{"formula": "Na3LiZn2Ge2Se8", "sg": "P1", "xc": "GGA-PBEsol", "mean clamped-ion dielectric constant": 5.706, "n_∞ (orientational average)": 2.389}
{"formula": "B2 CoFe", "sg": "Pm-3m", "case": "+2.4% biaxial strain in the (110) plane", "xc": "HSE", "calculated bandgap energy [eV]": 0.00, "observed": "unstrained CoFe (phase not stated): band gap 0 eV (metallic, no gap)"}